## cubic Cu [No. 225], I at a vacancy trap site
r2SCAN+rVV10 on rescaled r2SCAN geometries results
remark: not checked against measurements; the small cell strains the interstitial, raising its energy
log₁₀ cv for 50% I trapping at 100 °C (cv in vacancies per host atom): -63.3
log₁₀ cv for 50% I trapping at 400 °C (cv in vacancies per host atom): -34.5
log₁₀ cv for 50% I trapping at 800 °C (cv in vacancies per host atom): -21.2

## Rh [Fm-3m], I trapped at a vacancy
r2SCAN meta-GGA results
remark: not checked against measurements; the small cell strains the interstitial, raising its energy
log₁₀ cv for 50% I trapping at 100 °C (cv in vacancies per host atom): -104.8
log₁₀ cv for 50% I trapping at 400 °C (cv in vacancies per host atom): -58.0
log₁₀ cv for 50% I trapping at 800 °C (cv in vacancies per host atom): -36.3

## tetragonal Al2Cu [No. 140], one I atom captured by the Cu monovacancy
PBEsol on rescaled r2SCAN geometries results
remark: not checked against measurements; the small cell strains the interstitial, raising its energy
log₁₀ cv for 50% I trapping at 100 °C (cv in vacancies per host atom): -31.1
log₁₀ cv for 50% I trapping at 400 °C (cv in vacancies per host atom): -17.6
log₁₀ cv for 50% I trapping at 800 °C (cv in vacancies per host atom): -11.3